DFT results

interstitial C at the asymmetric 35.4° grain boundary (1 -4 1)/(-11 -4 5) (Σ27) in fcc Rh (site ranked 2 of 129 from the most stable by a learned potential, 1.09 solute atoms per nm²) was studied in RPBE (remark: not checked against measurements), where its segregation energy from its most stable site in bulk Rh (negative if bound) equals -0.82 eV.